Relaxed structures from a DFT study of one C atom on free-standing monolayer h-BN with a four-atom hole (one B and its three neighbours)

They can include metastable forms, forms that only their symmetry keeps from distorting, and reference structures, such as a clean host or a free molecule. Many lattices were held, and may come from another functional. Learned potentials proposed many of the starting structures, and made any amorphous part.

A sheet (35 B, 1 C and 33 N atoms, net moment 2 μB), relaxed in r2SCAN+rVV10:
69
Lattice="14.9898 0 0 -7.4949 12.9816 0 0 0 14" pbc="T T F"
N 5.015 1.428 6.906
N 7.494 1.442 6.893
N 9.972 1.428 6.907
B 3.754 2.105 6.939
B 11.233 2.105 6.94
B 6.252 2.17 6.903
B 8.735 2.17 6.904
N 6.252 3.621 6.917
N 8.736 3.621 6.919
B 5 4.334 6.938
B 9.988 4.333 6.94
B 7.494 4.36 6.924
N 5.013 5.796 6.948
N 7.494 5.819 6.939
B 6.257 6.561 6.946
B 8.73 6.561 6.948
N -1.25 7.899 6.947
N 1.247 7.899 6.948
B -2.495 8.633 6.939
B -0.001 8.623 6.934
B 2.492 8.633 6.94
N -2.481 10.074 6.917
N -0.001 10.07 6.91
N 2.479 10.074 6.921
N -5.001 10.161 6.946
N 4.998 10.161 6.947
B -3.712 10.802 6.924
B -1.24 10.801 6.904
B 1.237 10.801 6.907
B 3.709 10.802 6.927
N -3.725 12.234 6.914
N -1.242 12.245 6.891
N 1.239 12.245 6.894
N 3.722 12.234 6.919
B -5.043 12.806 6.95
B -2.486 12.969 6.902
B -0.001 12.975 6.891
B 2.483 12.969 6.905
N 2.516 1.317 6.969
N 12.472 1.317 6.969
B 1.318 2.09 7.036
B 13.67 2.091 7.036
N -1.276 3.554 7.011
N 1.273 3.553 7.011
N 3.755 3.572 6.952
N 11.232 3.571 6.953
B -0.001 4.259 7.008
B 2.51 4.301 6.977
B 12.477 4.301 6.977
N -0.001 5.715 6.982
N -2.514 5.752 6.968
N 2.511 5.752 6.969
N 9.975 5.796 6.951
B -1.251 6.451 6.968
B 1.248 6.451 6.968
B 3.756 6.501 6.957
B 11.231 6.501 6.958
N -3.764 7.95 6.952
N 3.761 7.95 6.952
N 6.271 8.038 6.953
N 8.716 8.038 6.955
B -5.009 8.714 6.951
B 5.006 8.714 6.951
B 7.494 8.855 6.955
N 7.494 10.418 6.958
B -6.136 11.087 6.955
B 6.134 11.087 6.955
B 5.041 12.806 6.951
C -0.002 1.395 7.109
